DFT results

crystal & symmetry & case & functional & remark & result \\
\hline
PtAl2 & Fm-3m & Sn on Pt's site & DFT (r2SCAN) & - & Bader charge of Sn -2.41 e; magnetic moment of Sn 0 μB; relaxation volume 12.7 Å³; shortest Sn-Al distance 2.76 Å \\
AlTi2N & P63/mmc & vacancy-assisted tin migration, occupying the Al lattice site, associated with a missing Al atom & DFT (r2SCAN) & - & Bader charge of Sn (in the lowest state) -1.40 e; magnetic moment of Sn (in the lowest state) 0.01 μB; relaxation volume (in the lowest state) 3.7 Å³; shortest Sn-Ti distance (in the lowest state) 2.80 Å; shortest Sn-Al distance (in the lowest state) 2.98 Å \\
alpha-tin monoxide & - & F_O–H_i center, charge +2, atom: Sn with 3 O at 2.11 to 2.33 Å and 1 F at 2.48 Å, 2.5 Å from the defect & DFT (r2SCAN) & - & Bader charge of Sn (ground state) 1.31 e; change in the Bader charge of Sn (from the perfect crystal) -0.01 e \\
an extra Sn atom in amorphous SiO2 with one OH group to six Si & - & charge 0, mean over cells & DFT (r2SCAN) & the glass is a bond-switching model & Bader charge of Sn (at the start of migration) 1.30 e; net spin moment (at the start of migration) 0.0 μB; distance from Sn to its nearest atom (at the start of migration) 1.87 Å; strain energy of the glass (at the start of migration) 6.07 eV \\
NbN (niobium nitride) & P-6m2 & Sn_N defect & DFT (r2SCAN) & - & Bader charge of Sn -0.52 e; magnetic moment of Sn 0 μB; relaxation volume 20.8 Å³; shortest Sn-Nb distance 2.45 Å; shortest Sn-N distance 2.96 Å \\
hydroxylated m-HfO2(-111) surface with terminal OH, bridging OH and H2O coverages of 2.3, 2.3 and 2.3 nm⁻² & - & Sn atom (in C8H25N4Sn; bonded to 4 N, and to 2 O of the surface) of reacted Sn(NMe2)4 (turned into C8H25N4Sn (with H from the slab, on Hf and O)), adsorption density 0.76 nm⁻² & r²SCAN on r²SCAN+rVV10 geometries & other products may be lower & Bader charge of Sn (ground state) 2.29 e; Bader charge of Sn (with the core hole, counting its charge) 2.50 e; adsorbate's gain of Bader electrons with the core hole (which overstates the charge transfer) 0.23 \\
amorphous InGaZnO4 with 6.9 OH groups/nm² & - & Sn atom (in C4H12N2Sn; bonded to 2 N, and to 2 O of the surface) of the adsorbed product of the step O-H* + O-Sn(NMe2)3* → (O)2Sn(NMe2)2* + HNMe2 (earlier: Sn(NMe2)4 binds at O-H and loses NMe2 as HNMe2), adsorption density 0.86 nm⁻² & r²SCAN on r²SCAN+rVV10 geometries & one small patch, and a learned potential made the glass; the surface is metastable, as it has a lower form; the product may have lower forms & Bader charge of Sn (ground state) 2.25 e; Bader charge of Sn (with the core hole, counting its charge) 2.47 e; adsorbate's gain of Bader electrons with the core hole (which overstates the charge transfer) 0.35 \\
an extra Sn atom in amorphous La2O3 & - & charge +3, mean over cells' lowest sites & DFT (r2SCAN) & a learned potential made the glass; an electronic state is unsure & Bader charge of Sn 1.72 e; net spin moment 1 μB \\